First-principles data

When the (310) surface of Fe7Os [Im-3m] is calculated with r²SCAN, the surface energy γ is 2.6 J/m^2.

When the (112) surface plane of DyNb2Ga4 [I4/mmm, tetragonal] is calculated with r²SCAN, the surface energy γ is 1.7 J/m^2.

When the (001) surface plane of TaGe [Pnma, orthorhombic] is calculated with r²SCAN, the surface energy γ is 1.1 J/m^2.

When the (001) surface plane of Ba2La2Se5 [Cmce, orthorhombic] is calculated with r²SCAN+rVV10, the surface energy γ is 0.7 J/m^2.